Formula & Space group & System & Functional & Remark & ΔE$_{sub}$ [eV] \\
\hline
AlGaNAs & Cm, no. 8 & Ga-site Pb (next to 3 N), 1 in 9 & GGA-PBEsol & - & 1.66 \\
D03 Fe$_{3}$Si & - & Si-site Co, 1 in 8 & r²SCAN & - & 0.51 \\
cubic antiperovskite Cu$_{3}$PdN & - & Pd-site Pt, 1 in 8 & r²SCAN & - & 0.34 \\
infinite-layer CuCaO$_{2}$ & - & Ca-site Bi, 1 in 8 & r²SCAN & - & 4.50 \\
Al$_{9}$Hf$_{2}$Sc & P4/mmm, no. 123 & Al-site Pb (site 4 of 4), 1 in 36 & rev-vdW-DF2 & doubtful: it includes the strain energy of another functional's geometry & 1.95 \\
AuPd$_{3}$La$_{2}$Sb$_{4}$ & C222, no. 21 & Sb-site Pb (site 2 of 3), 1 in 12 & PET-OMat-S (machine-learned potential) & - & 0.54 \\
InZnScMg & F$\bar{4}$3m, no. 216 & Mg-site Ag, 1 in 8 & HSE & - & 0.01 \\
ordered Ga$_{0.375}$Al$_{0.625}$As$_{0.5}$Sb$_{0.5}$ & R3m, no. 160 & Sb-site Bi (site 4 of 4), 1 in 12 & SevenNet-0 (machine-learned potential) & - & 0.66 \\
Al2CO & I-42d & F substituting for O, 1 in 8 & HSE & doubtful: it includes the strain energy of another functional's geometry & 2.75 \\
Rh$_{6}$ScP$_{4}$ & P$\bar{6}$, no. 174 & Rh-site Ru (11-fold site), 1 in 18 & HSE & - & 0.23 \\
chalcopyrite CdSiAs$_{2}$ & I$\bar{4}$2d, no. 122 & Cd-site Sr, 1 in 8 & GGA-PBEsol & - & -0.55 \\
Fe$_{3}$O$_{4}$ & I4$_{1}$/amd, no. 141 & Fe-site Ir (6-fold site), 1 in 12 & r²SCAN & - & 2.32 \\
SnZnTi$_{2}$ & P4/mmm, no. 123 & Sn-site Sb, 1 in 8 & HSE & - & -0.27 \\
Zn$_{2}$SiO$_{4}$-II & - & O-site C, 1 in 16 & GGA-PBEsol & - & 7.53 \\
tetragonal YSi$_{2}$ & - & Si-site Pb, 1 in 20 & HSE & doubtful: it includes the strain energy of another functional's geometry & 1.47 \\
AgAuZr$_{2}$ & I4/mmm, no. 139 & Ag-site Cd, 1 in 8 & HSE & - & -0.21 \\
Sn4S4Se3Te & Cm & In substituting for Sn (site 3 of 3), 1 in 8 & HSE & - & 0.34 \\
ordered Ga$_{0.8}$Al$_{0.2}$P$_{0.6}$As$_{0.4}$ & R3m, no. 160 & Ga-site Cd (site 1 of 4), 1 in 16 & HSE & doubtful: it includes the strain energy of another functional's geometry & 1.72 \\
CuZn2GaTe4 & I-42m & Se substituting for Te, 1 in 20 & PBEsol+D3(BJ) & doubtful: it includes the strain energy of another functional's geometry & -0.42 \\
GaMnGe & P4/nmm, no. 129 & Ga-site Re, 1 in 8 & MACE-MPA-0 (machine-learned potential) & - & 0.99 \\
SnInY$_{4}$C$_{2}$ & P$\bar{6}$m2, no. 187 & In-site Pb, 1 in 4 & MACE-MPA-0 (machine-learned potential) & - & -0.53 \\
WC-type ZrTe & - & Zr-site vanadium, 1 in 18 & GGA-PBEsol & - & 2.37 \\
Bi$_{2}$ZnBa$_{2}$ & C2/c, no. 15 & Bi-site S, 1 in 12 & r²SCAN & - & -0.95 \\
Sn2Si2Ge3 & Cm & Sb substituting for Si (site 2 of 4), 1 in 12 & HSE & doubtful: it includes the strain energy of another functional's geometry & 0.58 \\
WAl5 & P6322 & Y substituting for W, 1 in 8 & r²SCAN & doubtful & 1.55 \\
rock-salt PbTe & - & Pb-site Li, 1 in 16 & HSE & doubtful: it includes the strain energy of another functional's geometry & -0.18 \\
Mg3Pb4S3Se4 & Cm & Sb substituting for Se (site 4 of 4), 1 in 12 & HSE & - & 2.47 \\
Cr$_{3}$TlSe$_{5}$ & P$\bar{1}$, no. 2 & Cr-site Mn (site 3 of 4), 1 in 12 & HSE & - & 0.57 \\
LaAuCuGa2 & Cmme & Li substituting for Au, 1 in 6 & r2SCAN+rVV10 & - & 0.42 \\
GaHf$_{5}$ & Cmmm, no. 65 & Ga-site Pb, 1 in 6 & r²SCAN & - & 0.65 \\
Ir$_{5}$La$_{2}$B$_{4}$ & Fmmm, no. 69 & Ir-site Co (site 2 of 3), 1 in 15 & OFR2 & doubtful: it includes the strain energy of another functional's geometry & 0.61 \\
Ti$_{2}$As & Pnma, no. 62 & As-site Ga, 1 in 8 & r²SCAN & - & 1.87 \\